{"formula": "Sr3Tm2S6", "sg": "R-3c, no. 167", "xc": "HSE06", "remark": "4f levels left out", "calculated bandgap [eV]": 3.16}
{"formula": "Li5Ba", "sg": "P6/mmm, no. 191", "xc": "r2SCAN", "calculated bandgap [eV]": 0.00}
{"formula": "CaAl2P2", "sg": "P63/mmc, no. 194", "xc": "HSE06", "calculated bandgap [eV]": 0.85}
{"formula": "HfICl", "sg": "C2/m", "xc": "HSE06", "calculated bandgap [eV]": 1.28}